Simulation summary

[RPBE//r²SCAN+rVV10] H-passivated diamond(001) (2×1), neutral Sn atom on C's site, 1.01 nm² surface cell (remark: r2SCAN+rVV10 missed its lab check; includes a rearrangement of the surface): E(layer 6) − E(layer 9) = -0.09 eV
[RPBE//r²SCAN+rVV10] Br-passivated Si(001)-(2×1), neutral Sn atom on Si's site, 2.36 nm² surface cell (remark: r2SCAN+rVV10 missed its lab check): E(layer 6) − E(layer 9) = -0.01 eV
[HSE06-D3(BJ)//r²SCAN+rVV10] clean Si(001)-(2×1) surface, εxx = εyy = +3.0%, neutral Pb atom on Si's site, 2.51 nm² surface cell (remark: r2SCAN+rVV10 missed its lab check): E(layer 6) − E(layer 9) = -0.02 eV